With r²SCAN+rVV10, we obtain for the reaction Si2Cl6 → Si(SiCl3)Cl2* + Cl* at a full inhibitor layer of aniline (bound by aniline → C6H6N* + ½ H2; 2.0 per nm²), less one molecule per cell, on clean W(110) (surface cell area 1.48 nm²) (remark: not checked against measurements; other bonds change too) a final-state energy with products adsorbed, relative to reactants at infinite separation of -4.49 eV.
Calculations on the reaction cyclo[C(CH2CH3)CH2CH2CH2CH2]* → cyclo[C(CH2CH3)CH2CH2CH2CH]* + H* on Ni/Si-terminated NiSi(010) (axes b < a < c) with r²SCAN+rVV10//rev-vdW-DF2 (remark: not checked against measurements) yield a reaction energy for separately adsorbed reactants and products of -0.81 eV.
Calculations on the reaction HfI4 → HfI3* + I* on clean Cu(111) (surface cell area 0.88 nm²) with rev-vdW-DF2//r²SCAN+rVV10 (remark: not checked against measurements) yield a final-state energy with products adsorbed, relative to reactants at infinite separation of -2.12 eV.
Calculations on the reaction Ir(C2H4)Cl2* → IrCl2* + C2H4* on Ir(111) with RPBE//rev-vdW-DF2 (remark: this method puts whole depositions too far uphill; a bond is so stretched that an adsorbate may be little more than its pieces) yield a reaction energy for separately adsorbed reactants and products of -0.23 eV.
With rev-vdW-DF2 on r²SCAN+rVV10 geometries, we obtain for the reaction Al-O + HF → Al-F + H-O of one molecule with one Al-O bond in a-Al$_{2}$O$_{3}$ (one representative bond of length 1.91 Å between the attacked Al (bound to 5 O) and the departing O (bound to 4 Al, at 91°, 92° and 156° to the bond)) (remark: the same calculation in r2SCAN+rVV10 missed its lab check on reaction energies; a learned potential made the glass; the search is unsure in glasses with a metal; the molecule splits at another bond first; the attacked bond doesn't fully break) a reaction energy relative to the gas-phase molecule and the pristine glass (negative = exothermic) of 0.45 eV.
Calculations on the dissociation of adsorbed MoCl$_{4}$ into adsorbed MoCl$_{3}$ and Cl on Mo(110) with r²SCAN+rVV10//rev-vdW-DF2 (remark: this method puts whole depositions too far uphill) yield a reaction energy for separately adsorbed reactants and products of 0.25 eV.
Calculations on I loss from SiIN(C(CH$_{3}$)(NCH$_{3}$))(CH$_{3}$)* to give SiN(C(CH$_{3}$)(NCH$_{3}$))(CH$_{3}$)* + I* on the Co/Si-terminated (100) facet of CoSi with r²SCAN+rVV10//rev-vdW-DF2 (remark: not checked against measurements; an adsorbate has partly split; close to its periodic image, so may depend on the cell's size; the slab's lower magnetic state isn't used) yield a reaction energy for separately adsorbed reactants and products of 0.22 eV.
With optB88-vdW//rev-vdW-DF2, we obtain for Ir(CH$_{2}$CHCH$_{2}$)(CO)$_{2}$(ads) → Ir(CO)$_{2}$(ads) + CH$_{2}$CHCH$_{2}$(ads) on IrSi(011) with Si termination, axes b < a < c (remark: this method puts whole depositions too far uphill) a reaction energy for separately adsorbed reactants and products of -0.76 eV.
With HSE06-D3(BJ)//r²SCAN+rVV10 with a ωB97M-V cluster correction, we obtain for the reaction O-SiH2I* + H → O-SiHI* + H2 (hydrogen abstraction by a radical; following O-H* + SiH2I2 → O-SiH2I* + HI; the grafted Si is bonded to one O of the surface) on SiO$_{2}$(101) (α-cristobalite, 4.9 single silanols/nm²) (cell area 1.63 nm²) (remark: not checked against measurements) a ΔE$_{rxn}$ (separated reactants → separated products) of -0.58 eV, a relative energy of the adsorbed product state before desorption (separated reactants = 0) of -0.69 eV and an E$_{des}$ of the gas-phase product of 0.10 eV.
With r²SCAN+rVV10, we obtain for the reaction N-H* + MoCl5 → N-MoCl4* + HCl at a full inhibitor layer of 2,2,6,6-tetramethyl-3,5-heptanedione (enol) (bound by Hthd + NH2* → C11H19O2* + NH3; 1.7 per nm²), less one molecule per cell, on amorphous Si3N4 with 4.3 NH2 and 4.3 NH per nm² (1.16 nm² cell) (remark: not checked against measurements; its edge-sharing tetrahedra may be unusually reactive; one patch of a glass that a learned potential made; the reference layer relaxed to a lower form; the slab has a lower form) a final-state energy with products adsorbed, relative to reactants at infinite separation of -1.29 eV and a ΔE$_{rxn}$ (separated reactants → separated products) of -0.22 eV.
With rev-vdW-DF2//r²SCAN+rVV10, we obtain for the etch step (*Ge)SiF3 → *GeF + SiF2(g) (SiF2 leaving; once the site has reacted with 2 F2; Ge in place of three of the site's Si neighbours) on Si(100)-(2×1), with one F on each dimer atom (1.18 nm² cell) (remark: r2SCAN+rVV10 missed its lab check on desorption) a reaction energy including product desorption of 2.88 eV and a desorption energy of the volatile product of 0.47 eV.
With optB88-vdW//rev-vdW-DF2, we obtain for Al(CH$_{3}$)BrCl(a) → Al(CH$_{3}$)Cl(a) + Br(a) on Al$_{3}$Sc(111)-Al/Sc (remark: this method puts whole depositions too far uphill) a reaction energy for separately adsorbed reactants and products of -0.17 eV.
With RPBE//rev-vdW-DF2, we obtain for the reaction cod* → cyclo[CCH2CH2CHCHCH2CH2CH]* + H* on Rh(211) (cod: 1,5-cyclooctadiene) (remark: not checked against measurements) a reaction energy for separately adsorbed reactants and products of 0.02 eV.
With rev-vdW-DF2 on r²SCAN+rVV10 geometries, we obtain for the reaction Si-O + H2 → Si-H + H-O of one molecule with one Si-O bond in organosilicate glass (SiCOH) with 25% of its bridges as Si-CH$_{2}$-Si (Si$_{32}$C$_{16}$O$_{48}$H$_{32}$ model) (one representative site, d(Si–O) = 1.62 Å, ∠Si–O–Si = 138°, attacked Si bound to 3 O + 1 C, leaving O to 2 Si) (remark: the same calculation in r2SCAN+rVV10 missed its lab check on reaction energies; the glass is a bond-switching model) a reaction energy relative to the gas-phase molecule and the pristine glass (negative = exothermic) of 1.81 eV.
Calculations on *Al(CH$_{3}$CH(CH$_{2}$)CH$_{3}$)3F → *Al(CH$_{3}$CH(CH$_{2}$)CH$_{3}$)2F + *CH$_{3}$CH(CH$_{2}$)CH$_{3}$ on IrAl(110) (Al/Ir termination) with rev-vdW-DF2 (remark: this method puts whole depositions too far uphill; a bond is so stretched that an adsorbate may be little more than its pieces) yield a reaction energy for separately adsorbed reactants and products of -1.17 eV.
Calculations on *CH$_{3}$C(CH$_{2}$)C(CH$_{2}$)CH$_{2}$ + *O → *CH$_{3}$C(CH)C(CH$_{2}$)CH$_{2}$ + *OH on Ru(10-15) with r²SCAN+rVV10//rev-vdW-DF2 (remark: not checked against measurements) yield a reaction energy for separately adsorbed reactants and products of 0.27 eV.
Calculations on dissociation of surface-bound cyclo[C(CH$_{2}$CH$_{3}$)(SiH)CHCHCHCH] into cyclo[C(CH$_{2}$CH$_{3}$)(Si)CHCHCHCH]* and H* on CoSi$_{2}$(111) terminated by Si with optB88-vdW//rev-vdW-DF2 (remark: not checked against measurements) yield a reaction energy for separately adsorbed reactants and products of -0.04 eV.
Calculations on I atom transfer from adsorbed SiBr$_{3}$I to the Si-terminated Mo$_{3}$Si(110) surface, leaving SiBr$_{3}$* with rev-vdW-DF2 (remark: not checked against measurements) yield a reaction energy for separately adsorbed reactants and products of -1.64 eV.
Calculations on the reaction Br* + H* → HBr(g) (recombinative desorption) at two bonded surface atoms (Ge-Br and Ge-H) on otherwise H-saturated Si(110) (1.25 nm² supercell) with RPBE//r²SCAN+rVV10 (remark: not checked against measurements) yield a ΔE$_{rxn}$ (separated products) of 1.56 eV, a ΔE$_{rxn}$ (adsorbed products, before desorption) of 1.68 eV and a desorption energy of the gas-phase product of -0.13 eV.
With r²SCAN+rVV10//rev-vdW-DF2, we obtain for Br–H bond scission of HBr* to Br* + H* over the Al termination of Al$_{3}$Ti(110) (remark: not checked against measurements) a reaction energy for separately adsorbed reactants and products of -1.51 eV.
Calculations on MoO(NH$_{2}$)(OH)* + H* → MoO(NH$_{2}$)* + H$_{2}$O* on the Mo/N-terminated β-Mo$_{2}$N(001) surface with RPBE//rev-vdW-DF2 (remark: this method puts whole depositions too far uphill) yield a reaction energy for separately adsorbed reactants and products of 0.54 eV.
Calculations on the reaction Si-O + H2 → Si-H + H-O of one molecule with one Si-O bond in amorphous porous organosilicate (SiCOH) with a 2:3 molar ratio of methyl groups to silicon (Si$_{27}$C$_{18}$O$_{45}$H$_{54}$ structural model) (single typical site: bond length 1.61 Å, Si under attack with 4 O neighbors, departing O with 2 Si neighbors and a bond angle of 143°) with rev-vdW-DF2 on r²SCAN+rVV10 geometries (remark: the same calculation in r2SCAN+rVV10 missed its lab check on reaction energies; the glass is a bond-switching model) yield a reaction energy relative to the gas-phase molecule and the pristine glass (negative = exothermic) of 1.18 eV.
Calculations on dissociation of surface-bound cyclo[CH$_{2}$CH$_{2}$CH$_{2}$CHCH] into cyclo[CH$_{2}$CH$_{2}$CHCHCH]* and H* on Mo$_{5}$Si$_{3}$(110) terminated by Si with rev-vdW-DF2 (remark: not checked against measurements) yield a reaction energy for separately adsorbed reactants and products of 0.33 eV.
With RPBE//rev-vdW-DF2, we obtain for the reaction of adsorbed SiI with adsorbed H to give adsorbed HI and adsorbed Si on the Si-terminated (112) surface of tetragonal WSi$_{2}$ (remark: not checked against measurements) a reaction energy for separately adsorbed reactants and products of 1.33 eV.